First-principles data

We ran r2SCANh on Ti4Ta2O13 (space group C2/c, #15) (remark: without LO-TO splitting) and found that its maximum zone-center phonon frequency (no LO-TO splitting) is 979 cm-1. We ran PBEsol, with the gap widened to HSE06's on B3 BeTe and found that its ε∞ (scissor-corrected to the HSE06 gap) is 6.7 and its static dielectric constant ε0 with a scissor correction to the HSE06 gap is 7.9. We ran r2SCAN on a (321)-oriented surface of Li4Be3B3 (space group Im-3m, #229) and found that its specific surface energy is 0.62 J m⁻². We ran G0W0 from r2SCAN, with spin-orbit coupling where it matters, at 300 K on V2O5 (space group P4/nmm, #129) and found that its n-type DOS effective mass md* at the G₀W₀ level is 4.47 m_e. We ran optB86b-vdW on TaSe3 (space group P21/m) (no spin) and found that its D(EF) is 0.26 per eV per atom. When Au4SiO8 (space group P-4m2, #115) is calculated with r2SCANh, the calculated VBM–CBM gap is 1.69 eV. We ran r2SCAN on Y4Sb3O12(AsO4) (space group C2, #5) and found that its magnetic moment per atom is 0.00 μB/atom. We ran r2SCAN+rVV10 on LiBeSb (space group P63mc, #186) and found that its density is 4.53 g/cm³, its energy relative to competing phases is 13 meV/atom and its energy of cohesion is 3.09 eV atom⁻¹. When Cs2PbGe (space group C2, #5) is calculated with r2SCAN+rVV10, the magnetic moment per atom is 0.00 μB/atom. When ScHf4NbTc2O (space group P4/mmm, #123) is calculated with r2SCAN, the density is 11.33 g/cm³, the energy relative to competing phases is 72 meV/atom, the energy of cohesion is 6.60 eV atom⁻¹ and the D(EF) is 0.75 per eV per atom. When Hf2Ir5AlB2 (space group P4/mbm, #127) is calculated with PBEsol, the density is 16.92 g/cm³, the energy relative to competing phases is 56 meV/atom and the D(EF) is 0.35 per eV per atom. We ran r2SCAN on HfTi2Nb6Mo (space group R-3m) and found that its density is 8.64 g/cm³, its energy relative to competing phases is 86 meV/atom, its energy of cohesion is 5.93 eV atom⁻¹ and its D(EF) is 1.47 per eV per atom. We ran Boltzmann equation in r2SCAN on HfSnO4 (space group P2/c, #13) and found that its Wigner coherence term as a fraction of the total lattice thermal conductivity at 300 K (r2SCAN, Boltzmann transport) is 1.94 %, its anisotropy factor κ_lat(max)/κ_lat(min) at T = 300 K from the BTE with the r2SCAN meta-GGA is 1.50, its smallest eigenvalue of the κL tensor at 300 K (r2SCAN-BTE) is 12.52 W/mK, its r2SCAN Boltzmann-equation mean phonon linewidth relative to frequency at 300 K is 1.09 %, its κl,avg (300 K, phonon BTE, r2SCAN) is 15.89 W/mK and its average lattice thermal conductivity at 300 K for a grain size of 20 nm (r2SCAN) is 5.3 W/mK. We ran r2SCAN on Ba2LaLuGa2O8 (space group P21, #4) and found that its density is 7.05 g/cm³, its energy relative to competing phases is 54 meV/atom and its energy of cohesion is 5.88 eV atom⁻¹. When Cu14ZnSi4 (space group I-42d) is calculated with r2SCAN, the width of the spectral range with hyperbolic behavior is 0.00 eV, the CIELAB chroma is 2, the L* value is 81, the red–green coordinate a* is 0.00, the b* is 2 and the minimum ħω_p over polarizations is 4.25 eV. When a (10-12)-oriented surface of ScZrTa2N4 (space group P-3m1, #164) is calculated with r2SCAN, the specific surface energy is 2.02 J m⁻². We ran r2SCAN+rVV10 on a (100)-oriented surface of AlSb (space group P42/mnm, #136) and found that its ionisation energy is 5.23 eV. As measured, AlSb (phase not stated) has an ionisation energy of 5.22 eV (photothreshold). We ran r2SCAN+rVV10 on Cs2SiTe3 (space group C2/m) and found that its ΔHf is -0.84 eV atom⁻¹. When YSc2Al9 (space group P63/mmc, #194) is calculated with r2SCAN, the ΔHf is -0.44 eV atom⁻¹. We ran PBEsol on MgHfGa2 (space group P4/mmm, #123) and found that its incompressibility is 94 GPa. We ran r2SCAN on MgSiF6 (space group P312, #149) and found that its modulus of rigidity is 52 GPa and its elastic modulus (E) is 128 GPa. We ran r2SCAN on NiSi4P3 (space group R3m, #160) and found that its density is 3.08 g/cm³, its energy relative to competing phases is 76 meV/atom, its energy of cohesion is 4.37 eV atom⁻¹ and its D(EF) is 0.20 per eV per atom. We ran r2SCAN+rVV10 on the (001) surface of CaPb4Se5 (space group I4/m) and found that its specific surface energy is 0.37 J m⁻². When CsKGa2O4 (space group Pbca, #61) (temperature: 300) is calculated with r2SCAN+rVV10, the lattice contribution to the thermal conductivity at 300 K (directional average, single isotope per element, r2SCAN + BTE) is 1.16 W/mK, the four-phonon contribution to the total scattering rate of heat-carrying phonons at 300 K (BTE, r2SCAN) is 19.9 % and the phonon mean free path at 50% cumulative lattice thermal conductivity at 300 K (BTE, r2SCAN) is 11.4 nm. We ran r2SCAN on RbTaN2 (space group Fd-3m, #227) and found that its atomic volume is 21.7 Å^3/atom. When BaCuO2 (space group Cmcm, #63) is calculated with r2SCAN+U with independent particles and r2SCAN+U's gap, where absorption reaches 1 per μm, the threshold energy hν for an absorption coefficient of 1 per micron is 1.66 eV. We ran r2SCAN with independent particles and HSE06's gap on GaO (space group Pbca, #61) and found that its Abbe value is 18.0, its polarization anisotropy of the absorption onset is 1.40 eV, its ε∞ (IPA) is 3.95, its theoretical maximum solar cell efficiency for a film 500 nm thick is 3.1 % and its abs. coeff. (589 nm) is 0.00 per μm. When ZnTe (space group F-43m) (temperature: 300) is calculated with HSE06, the lattice thermal conductivity along the most conductive direction at 300 K from the Boltzmann transport equation with HSE06 is 17.35 W/mK, the average isotopically pure lattice thermal conductivity at 300 K (BTE, HSE06) is 18.01 W/mK, the relative contribution of four-phonon processes to the scattering of heat-carrying modes at 300 K, from the Boltzmann transport equation with HSE06 is 19.1 %, the phonon MFP at 50% of cumulative κL at 300 K from the HSE06 Boltzmann transport equation is 351.8 nm, the κ_lat (a axis, 300 K, HSE06 BTE) is 17.35 W/mK and the HSE06-BTE κl ∥ b at 300 K is 17.35 W/mK. Experiment gives it a thermal conductivity of 0.18 W/(cm K), or 18 W/(m K) (cubic, 300 K). We ran r2SCAN+rVV10 on half-Heusler FeTiTe and found that its incompressibility is 162 GPa. We ran Boltzmann equation in r2SCAN+U on CuCo2AuO4 (space group P-6m2) (temperature: 300) and found that its average κ_lat (r2SCAN+U, 300 K) is 65.4 W/mK, its smallest principal value of the lattice thermal conductivity tensor at 300 K from the Boltzmann transport equation with r²SCAN+U is 35.38 W/mK, its ratio of κph along the most conductive direction to that along the least conductive (300 K, Boltzmann equation, r²SCAN+U) is 2.27, its average frequency-normalised phonon broadening at 300 K from r2SCAN+U Boltzmann transport calculations is 0.72 % and its wave-like tunneling fraction of the lattice thermal conductivity at 300 K from the Boltzmann transport equation with r2SCAN+U is 0.13 %. When PbLaBi3Nb2O11Te (space group P21/m, #11) is calculated with r2SCAN, the density is 8.01 g/cm³, the energy relative to competing phases is 13 meV/atom, the energy of cohesion is 5.35 eV atom⁻¹ and the D(EF) is 0.07 per eV per atom. When rock-salt CsH (space group Fm-3m, #225) is calculated with DD-r2SCANH with spin-orbit coupling, the energy by which the lowest direct gap exceeds the band gap with the DD-r2SCANH functional is 0.00 eV.